Calculated properties

KSnF3 (Pm-3m) by WC (remark: doubtful: it includes the strain energy of another functional's geometry) → formation energy -2.36 eV/atom
AuAlOSe (Pmm2) by r2SCAN+D4 (remark: doubtful: it includes the strain energy of another functional's geometry) → formation energy -0.91 eV/atom
Ge3Sn (P3m1) by DFT-PBE → formation energy 0.06 eV/atom
Ti3Mo3C5 (Cm) by PET-OMAD-S (machine-learned potential) → formation energy -0.61 eV/atom
VNbTe4, freestanding sheet by DFT (LDA) → formation energy -0.30 eV/atom
AlTaCl8 (P2) by PBE+D3(BJ) → formation energy -1.50 eV/atom
VNbCN (P3m1) by DFT (LDA) → formation energy -0.96 eV/atom
In4PAs3 (I-42m) by PET-OMat-S (machine-learned potential) → formation energy -0.23 eV/atom
Mo7CrN8 (P3m1) by DFT-PBEsol → formation energy -0.64 eV/atom
Al3NAs2 (P3m1) by DFT-r2SCAN → formation energy -0.56 eV/atom
In2GaP2Sb (P3m1) by DFT-PBE → formation energy -0.13 eV/atom
EuGeSi3O9 (P-6c2) by PBE+U → formation energy -3.05 eV/atom
TiVO4 (I-4m2) by DFT (LDA) (remark: doubtful: it includes the strain energy of another functional's geometry) → formation energy -3.03 eV/atom
TaNbW2Se8 (P-6m2) by r2SCAN+D3(BJ) → formation energy -0.77 eV/atom
FeAlO3 (R32) by DFT-PBEsol (remark: not the ground state) → formation energy -2.06 eV/atom
BaAl2ZrO6 (R32) by DFT-PBE → formation energy -2.86 eV/atom